First-principles data

Q: What does r2SCAN+rVV10 give for the band of the bend of OH bonded to Si (one mode per cell) at the reacting site after the step O-Si(SiCl3)Cl2* + H2O → O-Si(SiCl3)Cl(OH)* + HCl (earlier: Si2Cl6 binds at O-H and loses Cl as HCl; SiCl3 = trichlorosilyl) on a-InGaZnO₄ surface at a coverage of 6.9 OH/nm² (1.2 nm² supercell) (remark: not checked against measurements; one small patch, and a learned potential made the glass; the product may have lower forms)?
A: The IR intensity per cell from the dynamic dipole normal to the surface is 41 km/mol.

Task: estimate the r2SCAN+rVV10 result for the band of the Si-O stretch of OH bonded to Si (mixed with the motion of the slab's own bonds; 3 modes per cell) at the reacting site after the step Al-O-H* + HfCl4 → Al-O-HfCl3* + HCl (earlier: AlMe3 monomer binds at O-H and loses Me as CH4, then H2O replaces the grafted group's Me with OH, releasing CH4 (twice)) on α-cristobalite SiO2(101) with 4.9 single silanols per nm² (1.6 nm² cell) (remark: not checked against measurements; the product may have lower forms).
Answer: IR intensity per cell from the dynamic dipole normal to the surface 120 km/mol

Q: What does r2SCAN+rVV10 give for the band of the symmetric Mo-B stretch of B bonded to four Mo (one mode per cell) at the reacting site after the step BH3 → BH2* + H* on clean Mo(110) surface (1.1 nm² supercell) (remark: not checked against measurements; the product may have lower forms)?
A: The IR intensity per cell from the dynamic dipole normal to the surface is 0.8 km/mol.

Q: What does r2SCAN+rVV10 give for the band of the bend of NH bonded to two Si (the lower in wavenumber of 2 such; one mode per cell) at the reacting site after the step N-H* + SiHCl3 → N-SiHCl2* + HCl on β-Si₃N₄(0001) with NH₂ and NH coverages of 6.0 and 6.0 nm⁻² (1.5 nm² supercell) (remark: not checked against measurements; the product may have lower forms)?
A: The IR intensity per cell from the dynamic dipole normal to the surface is 2.5 km/mol.

Q: What does GGA-PBEsol give for the band of the Al-O stretch of OH bonded to two Al (3 modes per cell) at the reacting site after the step O-H* + HfCl4 → O-HfCl3* + HCl on OH-terminated α-Al₂O₃(0001) with 15.3 bridging OH nm⁻² (1.4 nm² supercell) (remark: not checked against measurements; the product may have lower forms; less sure, as it couples to atoms that were held)?
A: The IR intensity per cell from the dynamic dipole normal to the surface is 7.6 km/mol.

Q: What does r2SCAN+rVV10 give for the band of the Si-P stretch of PH2 bonded to Si (mixed with the motion of the slab's own bonds; one mode per cell) at the reacting site after the step PH3(g) → PH2* + H* (at the two atoms of one dimer (bare Si and bare Si)) on clean Si0.25Ge0.75(001)-2×1 (2.5 nm² cell) (remark: not checked against measurements; the product may have lower forms)?
A: The IR intensity per cell from the dynamic dipole normal to the surface is 2.9 km/mol.

Q: What does GGA-PBEsol give for the band of the antisymmetric Ge-H stretch of GeH2 bonded to two Ge (mixed with the Ge-H stretch of GeH2 bonded to Ge; one mode per cell) at the reacting site after the step Ge2H6(g) → Ge2H5* + H* (at the two atoms of one dimer (bare Ge and bare Ge)) on bare Si(001)-2×1 (2.4 nm² supercell) (remark: not checked against measurements; the product may have lower forms)?
A: The IR intensity per cell from the dynamic dipole normal to the surface is 22 km/mol.

Q: What does GGA-PBEsol give for the band of the torsion of OH bonded to Al (one mode per cell) at the reacting site after the step O-H* + SiMe3(NMe2) → O-SiMe3* + HNMe2 on AlN(10-10), with one OH on each top Al and one H on each top N (0.9 nm² cell) (remark: not checked against measurements; the product may have lower forms; less sure, as it couples to atoms that were held)?
A: The IR intensity per cell from the dynamic dipole normal to the surface is 6.3 km/mol.

Task: estimate the r2SCAN+rVV10 result for the band of the O-H stretch of OH bonded to Si (3 modes per cell) at the reacting site before the step O-H* + MoO2Cl2 → O-MoO2Cl* + HCl on Si₀.₅Ge₀.₅(100), dimers OH-terminated on Si and H-terminated on Ge, alternating sides along the row (1.2 nm² supercell) (remark: not checked against measurements; one random arrangement of the alloy).
Answer: IR intensity per cell from the dynamic dipole normal to the surface 47 km/mol

Task: estimate the rev-vdW-DF2 result for the band of the symmetric Ti-N stretch of N bonded to two C and Ti (one mode per cell) at the reacting site after the step Ti(NMe2)4 → Ti(NMe2)3* + NMe2* on Ru(0001) with hcp-site O at one-quarter-monolayer coverage in a (2×2) arrangement (1.0 nm² supercell) (remark: not checked against measurements; the product may have lower forms).
Answer: IR intensity per cell from the dynamic dipole normal to the surface 6.6 km/mol

Q: What does rev-vdW-DF2 give for the band of the Al-O stretch of OH bonded to Al and Hf (mixed with the bend of OH bonded to Al and Hf; one mode per cell) at the reacting site after the step O-H* + AlMe3 → O-AlMe2* + CH4 on hydroxylated monoclinic HfO2(-111), with 2.3 terminal OH and 2.3 bridging OH per nm² (1.3 nm² cell) (remark: not checked against measurements; the product may have lower forms)?
A: The IR intensity per cell from the dynamic dipole normal to the surface is 19 km/mol.

Task: estimate the rev-vdW-DF2 result for the band of the Zn-O stretch of O bonded to Mo and Zn (mixed with the Zn-O stretch of O bonded to Mo and three Zn; one mode per cell) at the reacting site after the step MoO2Cl2 → MoO2Cl* + Cl* on bare wurtzite ZnO(10-10) (1.3 nm² cell) (remark: not checked against measurements; the product may have lower forms).
Answer: IR intensity per cell from the dynamic dipole normal to the surface 17 km/mol

Q: What does GGA-PBEsol give for the band of the bend of SiH bonded to two Cl and Ge (the lower in wavenumber of 2 such; one mode per cell) at the reacting site after the step SiH2Cl2(g) → SiHCl2* + H* (at the two atoms of one dimer (bare Ge and bare Ge)) on bare Ge(001)-2×1 (2.6 nm² supercell) (remark: not checked against measurements; the product may have lower forms)?
A: The IR intensity per cell from the dynamic dipole normal to the surface is 71 km/mol.

Q: What does GGA-PBEsol give for the band of the torsion of OH bonded to Ga (mixed with the Ga-O stretch of OH bonded to Ga; the highest in wavenumber of 4 such; one mode per cell) on (3 OH + H₂O)/GaN(0001) with one adsorbate atop every surface Ga (1.0 nm² supercell) (remark: not checked against measurements; the slab has an unscreened polarization field; another conformer than in r2SCAN+rVV10)?
A: The IR intensity per cell from the dynamic dipole normal to the surface is 0.0 km/mol.

Q: What does rev-vdW-DF2 give for the band of the antisymmetric Mo-Cl stretch of Cl bonded to Mo and Rh (one mode per cell) at the reacting site after the step MoCl5 → MoCl4* + Cl* on clean Rh(111) surface (1.0 nm² supercell) (remark: not checked against measurements; the product may have lower forms)?
A: The IR intensity per cell from the dynamic dipole normal to the surface is 0.4 km/mol.

Task: estimate the rev-vdW-DF2 result for the band of the rock of CH3 bonded to Si (the highest in wavenumber of 3 such; 3 modes per cell) at the reacting site after the step SiMe3(NMe2) → SiMe3* + NMe2* on clean Au(111) surface (1.2 nm² supercell) (remark: not checked against measurements; the real surface's full reconstruction is left out; the product may have lower forms).
Answer: IR intensity per cell from the dynamic dipole normal to the surface 68 km/mol